Computed values

TaSi2 (tantalum disilicide) (space group P6_222, No. 180), Sn impurity, Δμi ≤ 0 and vacancy E_f ≥ 0 as the only bounds on the rich limits, no limits from other compounds by PBEsol on r²SCAN geometries (remark: the same calculation in r2SCAN missed its lab check) -> equilibrium activation energy for diffusion by the Si vacancy mechanism, relative to its most stable site (Ta-rich limit) 2.03 eV, equilibrium activation energy Q for diffusion via Si vacancies in the Si-rich limit, measured from its lowest-energy site 2.90 eV
amorphous InZnO_x (In/Zn = 1/3), Zn atom (bonded to 4 O at 1.95 to 2.05 Å), sample 6, generated by quenching, no defect introduced by LAK on r²SCAN geometries (remark: such values missed their lab check; a learned potential made the glass) -> C_Q(⁶⁷Zn) 18.8 MHz
oxygen vacancy (V_O) close to the interface between amorphous HfO2 and amorphous SiO2 (model 2), depth in a-HfO2 = 1.0 Å, relative to interface 1 by HSE (remark: one site in one model; a lower structure may be missing; this method missed its lab check) -> ε(+2/+1) − E_VBM, a-HfO2 3.80 eV
amorphous Ga2O3, O atom (bonded to 3 Ga; 3.16 Å from the defect) at interstitial H (charge +1; as a hydroxyl; nearest metals Ga at 2.5 Å, Ga at 2.5 Å, Ga at 2.6 Å, Ga at 2.8 Å and Ga at 2.8 Å) by LAK on r²SCAN geometries (remark: such values missed their lab check; a learned potential made the glass) -> C_Q (e²qQ/h) of ¹⁷O 4.58 MHz
In-Ga-Zn oxide (amorphous, 10:1:1 metal atomic ratio), H atom (neighbours In at 1.73 Å (which has 3 O); nearest O at 2.56 and 3.03 Å) at an O vacancy holding one H (charge +1; as H on metal; the missing O was bonded to 4 In; nearest metals In at 2.0 Å, In at 2.5 Å, In at 2.6 Å, In at 3.4 Å and In at 4.2 Å) by r²SCAN (remark: such values missed their lab check, which had only other elements; a learned potential made the glass) -> ²H quadrupole coupling constant C_Q 0.061 MHz, ηQ 0.03
low quartz (silica), vacancy–P defect pair (V_Si–P_Si), spin-polarized, total moment 1 μB at charge state -2 and 0 μB at charge state -3, not the lowest-energy structure but a metastable one at charge state -3 by HSE (remark: one charge is never the lowest (negative U); an unsure charge correction; other motions may carry the capture; one vibration describes it poorly; such barriers missed their lab check, and real ones can be far lower) -> non-radiative hole-capture barrier by Marcus theory, starting from charge state -3 1.90 eV
*RuCl2(CO)3 → *RuCl(CO)3 + *Cl on Ru(0001) predosed with aluminum to 13.8 atoms nm⁻², cell cross-section 1.02 nm^2 by harmonic transition-state theory on rev-vdW-DF2 (remark: this method missed its lab check on clean surfaces' barriers; may be too fast, as any rise to the separated fragments isn't counted) -> log10 of the reaction probability per gas-surface collision at 300 °C 0.0
V_O–F complex near the interface of Al2O3 with As-terminated In0.5Ga0.5As(001), 1.8 Å into the amorphous Al2O3 from interface 1, the upper (001) face of In0.5Ga0.5As terminated in arsenic, against Al2O3 by HISS (remark: one site in one model; the same calculation in HSE06 missed its lab check) -> defect transition level (+1/-1) above EV of In0.5Ga0.5As 0.64 eV
amorphous InGaO_x (In/Ga = 1/2), O atom (bonded to 1 In and 2 Ga; 3.58 Å from the defect) at interstitial H (charge +1; as a hydroxyl; nearest metals Ga at 2.4 Å, Ga at 2.5 Å, In at 2.6 Å, Ga at 2.9 Å and In at 3.3 Å) by r²SCAN (remark: not checked against measurements; a learned potential made the glass; includes a lasting rearrangement of the glass; without the cell's charged background, about 0.2 eV higher per unit of positive charge; with the core hole its sign may differ) -> O 1s XPS binding energy shift (initial-state approximation) referenced to the mean of all O sites in the defect-free film 0.50 eV, initial-state oxygen 1s core-electron binding energy minus that of the same atom without the defect 0.22 eV
amorphous GaZnO_x (Ga/Zn = 1/2), O atom (neighbours Ga at 1.93 Å (which has 4 O), Zn at 1.95 Å (4 O), Zn at 2.00 Å (4 O), Zn at 2.11 Å (5 O); 1.43 Å from the defect) at an O vacancy (charge +2; the missing O was bonded to 1 Ga and 3 Zn; nearest metals Ga at 1.8 Å, Zn at 2.2 Å, Zn at 2.3 Å, Zn at 2.3 Å and Zn at 3.1 Å) by HSE06 on r²SCAN geometries (remark: such values missed their lab check; a learned potential made the glass; the sign means little, as η is near 1) -> C_Q (e²qQ/h) of ¹⁷O 2.14 MHz, ηQ 0.90
zinc-blende gallium arsenide (space group F-43m, No. 216), interstitial Fe atom (Fe_i), charge +1, spin 3/2, about C3v symmetry, nucleus: Ga with 4 As at 2.39 to 2.50 Å and 1 Fe at 2.62 Å, 2.62 Å from the atom with the most spin by r²SCAN on HSE06 geometries (remark: the isotropic part lacks core polarization; in a test radical the isotropic part was over 25% off the all-electron value) -> isotropic hf interaction constant a of ⁶⁹Ga -18.2 MHz, dipolar hyperfine coupling T(⁶⁹Ga) (A∥ = A_iso + 2T) -0.50 MHz
rhombohedral lanthanum aluminate, diffusion of the F_O-V_O complex, path: the lowest for long-range travel, charge +3 by HSE (remark: the pair may not be bound; an unconfirmed saddle; not checked against measurements) -> Em 0.69 eV